Computed values

Task: estimate the r²SCAN result for Ag₈BSe₆ in Pmn2₁.
Answer: mean atoms-in-molecules (AIM) charge on Ag 0.31 e, mean atoms-in-molecules (AIM) charge on B 0.83 e and mean atoms-in-molecules (AIM) charge on Se -0.55 e

Task: estimate the r²SCAN result for Remeika phase La₃Ir₄Sn₁₃.
Answer: mean atoms-in-molecules (AIM) charge on La 1.50 e, mean atoms-in-molecules (AIM) charge on Ir -1.38 e and mean atoms-in-molecules (AIM) charge on Sn 0.08 e

Q: What does r²SCAN+rVV10 give for C₂₀H₂₄N₂O₆ in P1̄?
A: The mean atoms-in-molecules (AIM) charge on C is 0.36 e, the mean atoms-in-molecules (AIM) charge on H is 0.12 e, the mean atoms-in-molecules (AIM) charge on O is -1.24 e and the mean atoms-in-molecules (AIM) charge on N is -1.32 e.

Q: What does r²SCAN give for Mn₅Rh₃ in Cmmm?
A: The mean atoms-in-molecules (AIM) charge on Mn is 0.58 e and the mean atoms-in-molecules (AIM) charge on Rh is -0.96 e.

Q: What does r²SCAN give for Sr₃LaMg₈ in R3m?
A: The mean atoms-in-molecules (AIM) charge on Sr is 1.17 e, the mean atoms-in-molecules (AIM) charge on La is 0.80 e and the mean atoms-in-molecules (AIM) charge on Mg is -0.54 e.

Q: What does r²SCAN give for Co₅Pt in P4/mmm?
A: The mean atoms-in-molecules (AIM) charge on Co is 0.11 e and the mean atoms-in-molecules (AIM) charge on Pt is -0.53 e.

Q: What does r²SCAN+rVV10 give for C₉H₁₄ClN₃O₃ in P2₁?
A: The mean atoms-in-molecules (AIM) charge on C is 0.61 e, the mean atoms-in-molecules (AIM) charge on H is 0.20 e, the mean atoms-in-molecules (AIM) charge on O is -1.18 e, the mean atoms-in-molecules (AIM) charge on N is -1.32 e and the mean atoms-in-molecules (AIM) charge on Cl is -0.78 e.

Q: What does r²SCAN give for RbCuS₄ in P2₁2₁2₁?
A: The mean atoms-in-molecules (AIM) charge on Rb is 0.85 e, the mean atoms-in-molecules (AIM) charge on Cu is 0.51 e and the mean atoms-in-molecules (AIM) charge on S is -0.34 e.